Simulation summary

An In atom (bonded to 5 O; 2.61 Å from the defect) at interstitial H (charge +1; as a hydroxyl; nearest metals Zn at 2.2 Å, Ga at 2.3 Å, In at 2.4 Å, In at 2.6 Å and Zn at 2.7 Å) in am-InGaZnO₄ was studied in LAK on r²SCAN geometries (remark: such values missed their lab check, which had only other elements; a learned potential made the glass), where its ¹¹⁵In nuclear quadrupole coupling constant (C_Q) equals 170 MHz.